First-principles data

When Pb2SnSeTe2 [P-3m1, No. 164] is calculated with PBEsol, the calculated energy gap is 0.18 eV. We ran PBEsol on the V(In)^0 defect in InScCS [P3m1, No. 156] (36 atoms per supercell) and found that its average nearest-neighbor outward relaxation at the defect site is 1.069 angstrom and its maximum atomic displacement in the host lattice is 1.109 angstrom. When a NiSbS(0 0 1) slab [P213, No. 198] (thickness t = 5.9 Å) is calculated with PBEsol, the average nearest-neighbor distance is 2.318 angstrom, the z_max − z_min of the slab's atomic positions is 4.424 angstrom and the smallest interatomic separation is 2.194 angstrom. We ran r2SCAN+D3(BJ) on Ga2LiNaCs4Cl12 [R3m, No. 160] (remark: doubtful: it includes the strain energy of another functional's geometry) and found that its enthalpy of mixing ΔH_mix from the R-3m end members Cs2LiGaCl6 and Cs2NaGaCl6 is 0.444 meV atom⁻¹. We ran r2SCAN on a PbTh(11-20) slab [R-3m, No. 166] (thickness t = 7.0 Å) and found that its surface energy per unit area is 0.95 J/m2. We ran LDA on TiZrCaSrO6 [I-4, No. 82] and found that its heat of formation is -3.63 eV per atom. When the Se(S) defect in ZrSiS [Cmme, No. 67] (+1.6% (110) epitaxial strain, dopant fraction 1/8) is calculated with PBE (remark: doubtful: it includes the strain energy of another functional's geometry), the ΔE_sub is 0.61 eV. When HfCl4 [P2/c, No. 13] is calculated with optB88-vdW, the heat of formation is -2.11 eV per atom. When it is measured, the formation enthalpy is -991.9 kJ/mol (298 K).